PBEsol run on Mn4GaAl, (100) film, about 8 Å thick ({110} on the underlying tetragonal axes) (remark: doubtful) finished: computed E_g = 0.00 eV
PBEsol run on tetragonal Y2Pd2Ga(1 0 0) (P4/mbm), 11.2 Å film finished: E_surf = 1.45 J/m2
PET-OMat-S (machine-learned potential) run on trigonal MgAu2ZnAl (P3m1) finished: Voigt–Reuss–Hill shear modulus = 27.90 GPa, E_VRH = 75.47 GPa, elastic constant C11 = 124.2 GPa, elastic constant C12 = 57.38 GPa, elastic constant C13 = 57.45 GPa, elastic constant C33 = 185.9 GPa
MACE-MPA-0 (machine-learned potential) run on TiPd7Cu4 (P-3m1) finished: average volume per atom = 14.3 Å³ per atom